DFT results

RuAlGa [Fdd2] by DFT (PBEsol) -> mean atomic volume 14 Å3/atom